{"compound": "SrZn₂As₂(0001)/LaP(100) interface", "method": "r²SCAN+rVV10 with HSE06 band edges", "valence offset (film less substrate) [eV]": 0.25, "conduction offset (film less substrate) [eV]": 1.27}
{"compound": "Nb₂O₅(100)/cubic ZnS(110) interface", "method": "r²SCAN+rVV10 with HSE06 band edges", "valence offset (film less substrate) [eV]": -2.45, "conduction offset (film less substrate) [eV]": -1.75}
{"compound": "Amm2 BaTiO3(010) on Pbam PbZrO3(001)", "method": "r²SCAN+rVV10 with HSE06 band edges", "valence offset (film less substrate) [eV]": -1.93, "conduction offset (film less substrate) [eV]": -1.95}
{"compound": "P63/mmc GaS(0001) on P-3m1 SrMg2Sb2(0001)", "method": "r²SCAN+rVV10 with HSE06 band edges", "valence offset (film less substrate) [eV]": -2.12, "conduction offset (film less substrate) [eV]": -1.13}
{"compound": "Fm-3m CrN(100) on R-3m CuCrO2(1-102)", "method": "r²SCAN+rVV10 with HSE06 band edges", "valence offset (film less substrate) [eV]": 0.56, "conduction offset (film less substrate) [eV]": -1.09}
{"compound": "Fm-3m BaO(100) on Fd-3m Ge(100)", "method": "r²SCAN+rVV10 with HSE06 band edges", "valence offset (film less substrate) [eV]": -3.29, "conduction offset (film less substrate) [eV]": -0.73}
{"compound": "Pbcn MgTe2O5(001) on R-3m CaCN2(01-12)", "method": "r²SCAN+rVV10 with HSE06 band edges", "valence offset (film less substrate) [eV]": 0.14, "conduction offset (film less substrate) [eV]": -1.44}
{"compound": "CdSnP₂(110)/BeTe(110) interface", "method": "hybrid DFT (HSE06)", "remark": "not checked against measurements", "valence offset (film less substrate) [eV]": -0.19, "conduction offset (film less substrate) [eV]": -1.36}
{"compound": "Sr₃GeO(100)/GaAs(110) interface", "method": "r²SCAN+rVV10 with HSE06 band edges", "valence offset (film less substrate) [eV]": 0.78, "conduction offset (film less substrate) [eV]": 0.13}
{"compound": "Rh₂O₃(100)/B₆O(01-12) interface", "method": "r²SCAN+rVV10 with HSE06 band edges", "valence offset (film less substrate) [eV]": -1.32, "conduction offset (film less substrate) [eV]": -1.56}
{"compound": "BaMg₂As₂(0001)/Ga₄GeO₈(20-1) interface", "method": "r²SCAN+rVV10 with HSE06 band edges", "valence offset (film less substrate) [eV]": 4.61, "conduction offset (film less substrate) [eV]": 1.94}
{"compound": "P63/mmc SrCuAs(0001) on C2/m In2Si2O7(010)", "method": "r²SCAN+rVV10 with HSE06 band edges", "valence offset (film less substrate) [eV]": 2.63, "conduction offset (film less substrate) [eV]": -1.63}
{"compound": "CuGaSe₂(110)/CuBr(110) interface", "method": "r²SCAN+rVV10", "remark": "this method missed its lab check", "valence offset (film less substrate) [eV]": -0.14, "conduction offset (film less substrate) [eV]": -0.43}
{"compound": "cubic BN(110)/HfS₂(0001) interface", "method": "r²SCAN+rVV10 with HSE06 band edges", "valence offset (film less substrate) [eV]": -1.19, "conduction offset (film less substrate) [eV]": 2.75}
{"compound": "In₄Te₃(100)/BaAgP(0001) interface", "method": "r²SCAN+rVV10 with HSE06 band edges", "valence offset (film less substrate) [eV]": -0.18, "conduction offset (film less substrate) [eV]": -0.45}
{"compound": "C2/c SrSiO3(10-1) on P-3m1 BaMg2Bi2(0001)", "method": "r²SCAN+rVV10 with HSE06 band edges", "valence offset (film less substrate) [eV]": -5.22, "conduction offset (film less substrate) [eV]": 0.67}